When a (010) slab of monoclinic HgPb2S2I2 (space group No. 12) (d_slab = 8.9 Å) is calculated with GGA-PBEsol, the surface energy is 0.22 J/m².
When the (001) surface of Ca3Ni4In4 (space group I-43m) (11.5 Å film) is calculated with HISS (remark: doubtful: it includes the strain energy of another functional's geometry), the surface energy is 1.14 J/m².
When a (010) slab of monoclinic BiAg5Te6 (space group No. 12) (d_slab = 18.6 Å) is calculated with GGA-PBEsol, the surface energy is 0.50 J/m².
When the (010) surface of Pd3Au2Al (space group Cmmm) (18.6 Å film) is calculated with r²SCAN, the surface energy is 1.53 J/m².
We ran LDA on a (110) slab of cubic AgPtZrMg (space group No. 216) (d_slab = 9.3 Å) (remark: doubtful: it includes the strain energy of another functional's geometry) and found that its surface energy is 1.73 J/m².
We ran PET-OMat-S (machine-learned potential) on a (100) slab of tetragonal Pd2CoFe (space group No. 139) (d_slab = 3.7 Å) and found that its surface energy is 1.74 J/m².
We ran HISS on a (110) slab of cubic PdPtHfMg (space group No. 216) (d_slab = 9.1 Å) (remark: doubtful: it includes the strain energy of another functional's geometry) and found that its surface energy is 1.50 J/m².
We ran PET-OMAD-S (machine-learned potential) on a (010) slab of monoclinic IrY2Si2 (space group No. 12) (d_slab = 8.3 Å) and found that its surface energy is 1.69 J/m².
When the (010) surface of Na2CN2 (space group C2/m) (9.9 Å film) is calculated with LDA (remark: doubtful: it includes the strain energy of another functional's geometry), the surface energy is 0.45 J/m².
We ran BEEF-vdW on a (100) slab of tetragonal PdYBC (space group No. 129) (d_slab = 7.4 Å) (remark: doubtful: it includes the strain energy of another functional's geometry) and found that its surface energy is 1.69 J/m².
When a (11-20) slab of rhombohedral AuMn2N (space group No. 166) (d_slab = 4.3 Å) is calculated with HSE06 (remark: doubtful: it includes the strain energy of another functional's geometry), the surface energy is 1.14 J/m².
We ran WC on a (001) slab of triclinic InSeO3F (space group No. 2) (d_slab = 6.5 Å) (remark: doubtful: it includes the strain energy of another functional's geometry) and found that its surface energy is 0.39 J/m².
When a (11-20) slab of trigonal Zn2CdS2Te (space group No. 156) (d_slab = 6.1 Å) is calculated with GGA-PBEsol, the surface energy is 0.37 J/m².
We ran r²SCAN on a (100) slab of tetragonal Ag2MgSiTe4 (space group No. 121) (d_slab = 12.6 Å) and found that its surface energy is 0.43 J/m².
When a (010) slab of orthorhombic AlYN2 (space group No. 33) (d_slab = 3.5 Å) is calculated with LDA (remark: doubtful: it includes the strain energy of another functional's geometry), the surface energy is 1.48 J/m².
When the (100) surface of V3Ru4Ni (space group I4/mmm) (10.5 Å film) is calculated with HSE06 (remark: doubtful: it includes the strain energy of another functional's geometry), the surface energy is 2.92 J/m².
When the (001) surface of Ta2WMo6 (space group C2/m) (9.8 Å film) is calculated with EAM (force field), the surface energy is 2.93 J/m².
We ran r²SCAN on a (100) slab of tetragonal InScYN3 (space group No. 129) (d_slab = 8.3 Å) and found that its surface energy is 2.27 J/m².
When a (311) slab of cubic AlY3 (space group No. 221) (d_slab = 8.5 Å) is calculated with r²SCAN+SOC (remark: doubtful: it includes the strain energy of another functional's geometry), the surface energy is 1.16 J/m².
We ran LDA on a (010) slab of monoclinic NbBiBa2O6 (space group No. 12) (d_slab = 9.0 Å) (remark: doubtful: it includes the strain energy of another functional's geometry) and found that its surface energy is 1.15 J/m².
When a (001) slab of monoclinic InPdBa (space group No. 12) (d_slab = 5.7 Å) is calculated with GGA-PBEsol, the surface energy is 0.46 J/m².
When the (010) surface of Zn3S2Te (space group Imm2) (11.9 Å film) is calculated with MS1 (remark: doubtful: it includes the strain energy of another functional's geometry), the surface energy is 0.45 J/m².
We ran LDA on a (101) slab of tetragonal copper aluminum diselenide (space group No. 84) (d_slab = 8.3 Å) (remark: doubtful: it includes the strain energy of another functional's geometry) and found that its surface energy is 0.44 J/m².
We ran r²SCAN on a (001) slab of orthorhombic WTi3 (space group No. 63) (d_slab = 6.6 Å) and found that its surface energy is 2.20 J/m².
We ran GGA-PBEsol on a (10-10) slab of trigonal Sn6CuAu2Ni3 (space group No. 162) (d_slab = 12.2 Å) and found that its surface energy is 1.13 J/m².
We ran r²SCAN+D3(BJ)-ATM on a (100) slab of tetragonal PdPtZr6 (space group No. 139) (d_slab = 11.7 Å) (remark: doubtful: it includes the strain energy of another functional's geometry) and found that its surface energy is 1.87 J/m².
When a (101) slab of tetragonal Al3Nb5 (space group No. 140) (d_slab = 11.3 Å) is calculated with HSE06 (remark: doubtful: it includes the strain energy of another functional's geometry), the surface energy is 2.35 J/m².
We ran rVV10 on a (100) slab of tetragonal PdRh8 (space group No. 139) (d_slab = 8.0 Å) (remark: doubtful: it includes the strain energy of another functional's geometry) and found that its surface energy is 2.68 J/m².
We ran r²SCAN+D3(BJ) on a (001) slab of monoclinic Pd6Pt2Nb (space group No. 12) (d_slab = 5.9 Å) and found that its surface energy is 2.08 J/m².
We ran GGA-PBEsol on a (010) slab of monoclinic MoNbTaP3 (space group No. 8) (d_slab = 4.9 Å) and found that its surface energy is 2.52 J/m².
We ran r²SCAN on the (100) surface of Sc2FeAl4Ge2 (space group I4/mmm) (6.0 Å film) and found that its surface energy is 1.54 J/m².
When a (100) slab of tetragonal NbScSi (space group No. 129) (d_slab = 9.6 Å) is calculated with HSE06 (remark: doubtful: it includes the strain energy of another functional's geometry), the surface energy is 2.12 J/m².